Simulation summary

Task: estimate the GGA-PBEsol result for the (11-20) surface plane of MoP in No. 187 (8.0 Å film).
Answer: surface formation energy 2.7 J m⁻²

Task: estimate the GGA-PBE result for Zn3Ga2GeO8 in No. 8.
Answer: effective mass of electrons 0.19 m₀

Task: estimate the GGA-PBE result for the (100) surface plane of Al2GaPAs2 in No. 44 (9.9 Å film) (remark: doubtful: it includes the strain energy of another functional's geometry).
Answer: surface formation energy 0.7 J m⁻²

Task: estimate the r²SCAN result for the (010) surface plane of HfPtSi2 in No. 31 (22.8 Å film).
Answer: N(E) within ~0.2 eV of EF 0.304 states/eV per atom

Q: What does GGA-PBE give for a neutral Mo vacancy (site 2 of 2) in MoSiC2 in P3m1 (32-atom cell)?
A: The N(E) within ~0.4 eV of EF is 0.430 states/eV per atom.

Q: What does r²SCAN give for As substituting for Se in antifluorite Li2Se in Fm-3m (1 in 16)?
A: The substitutional energy is 3.3 eV.

Q: What does PBE+D4 give for SrGa2In2 in Imm2?
A: The N(E) within ~0.2 eV of EF is 0.300 states/eV per atom.

Task: estimate the PET-OMat-S (machine-learned potential) result for Ba4AlFeNb2O12 in No. 38 (remark: doubtful).
Answer: S-wave velocity of the polycrystalline material 3.761 km s⁻¹ and θD from the mean sound velocity 519.1 K